DFT results

formula; system; theory; remark; shortest bond length Ni-Al [Å]; longest bond length Ni-Al [Å]; shortest bond length Ni-Ni [Å]; longest bond length Ni-Ni [Å]; bond length Ni-Cl (to the adsorbate) [Å]
clean NiAl(110); "surface Ni atom (bonded to 6 Al and 4 Ni, and to Cl of the adsorbate; 0.1 Å below the adsorbate-free surface's top heavy atom) beside reacted SiH3Cl (split into SiH3 (on Ni) and Cl (on Al and Ni)), adsorption density 1.08 nm⁻²"; r²SCAN+rVV10; other products may be lower; 2.41; 2.57; 2.77; 2.99; 2.39